Simulation summary

Sn2SbCl in R-3m, (11-20) surface, 4.5 Å film
functional: WC
ionization energy: 4.3 eV

Bi$_2$Sb$_4$Se$_6$Te$_3$, S$_\text{Se}$ (next to 3 Sb) in a sheet, 1 in 12
functional: HSE06@PBE
remark: doubtful
electron affinity: 4.6 eV